Simulation summary

SiH(NMe2)3 adsorbed on Si(111), with one CH3 on each top Si atom, adsorbed without dissociation, 0.87/nm² | HSE06-D3//r2SCAN+rVV10 (remark: not checked against measurements) | E_ad (negative values indicate attraction to the surface): -0.53 eV
SiMe3F adsorbed on α-cristobalite SiO2(101) with 2.4 OSiMe3 and 2.4 OH per nm², adsorbed without dissociation, 0.61/nm² | rev-vdW-DF2//r2SCAN+rVV10 (remark: not checked against measurements; distant slab atoms move, so it may depend on the cell's size; one of several forms of this termination) | E_ad (negative values indicate attraction to the surface): -0.38 eV
atomic Br adsorbed on hydroxylated α-Al2O3(0001), with 15.3 bridging OH per nm², at an adsorbate coverage of 0.73 per square nanometre | RPBE-D3//r2SCAN+rVV10 (remark: not checked against measurements) | E_ad (negative values indicate attraction to the surface): -0.97 eV | adsorption energy relative to ½ Br₂: 0.15 eV
SiCl₄ on the chlorinated (-111) surface of monoclinic HfO₂, carrying 2.3 terminal and 6.9 bridging Cl per nm², adsorbed without dissociation, 0.76/nm² | RPA+rSE@PBEsol//r2SCAN+rVV10 (remark: not checked against measurements) | E_ad (negative values indicate attraction to the surface): -0.35 eV